Computed values

Crystal; System; Theory; Remark; Arrhenius activation energy for reaction from the adsorbed state (250 °C) [eV]; Common logarithm of the forward reaction rate coefficient (per second, from the adsorbed state) at 250 °C; log10 of the reverse rate constant in s⁻¹ at 250 °C; kB T² d ln k_des/dT for the gaseous product at 250 °C [eV]; log10 of the first-order rate constant for desorption of the gaseous product in s⁻¹ at 250 °C; Base-10 logarithm of the reactive sticking coefficient, 250 °C
methylated a-SiO2 slab modeling SiOCH, bearing 2.8 Si-CH3 groups and 1.4 OH groups per nm²; "reaction O-H* + RuCp2 → O-Ru(C5H5)* + CpH (RuCp2 = bis(cyclopentadienyl)ruthenium) at a full inhibitor layer of (dimethylamino)trimethylsilane (bound by SiMe3(NMe2) + H* → SiC3H9* + C2H7N; 0.7 per nm²), 1.45 nm² cell, gas at 10 Pa"; transition-state theory on optB88-vdW//r2SCAN+rVV10; "not checked against measurements; one patch of a glass that a learned potential made; the slab may have a lower form; with estimated vibrations"; 2.21; -9.3; 6.9; 1.37; 5.4; -20.5